Computed values

According to PBEsol, Sc6TeO4 (C2/m) has a bulk modulus of 114 GPa.

According to r²SCAN, GaSc3 (Pm-3m) has a bulk modulus of 66 GPa.

According to PBEsol, ZnNi2Pd (P4/mmm) (in the PdNi2Al lattice) has a bulk modulus of 191 GPa.

At the BEEF-vdW level, Sr2SiO4 (I4/mmm) shows a bulk modulus of 121 GPa.

At the PBEsol level, HfNiGa2 (Cmcm) shows a bulk modulus of 152 GPa.

According to vdW-DF-cx, InBi2S4Cl (C2/m) has a bulk modulus of 58 GPa.

According to PBEsol, CdSnMg2S4 (C2/m) (in the Mg2SnCdSe4 lattice) has a bulk modulus of 39 GPa.

According to r²SCAN+D3(BJ), SnLa2Br2 (P-3m1) has a bulk modulus of 25 GPa.

According to PBEsol, In4Ga2N3As3 (P-4m2) has a bulk modulus of 89 GPa.

At the r²SCAN level, LuSb2O4Cl (P4/mmm) shows a bulk modulus of 87 GPa.

According to PBEsol, MoNb2SiGe5 (C2) has a bulk modulus of 170 GPa.

At the HSE06 level, SnFe5 (P4/mmm) shows a bulk modulus of 105 GPa.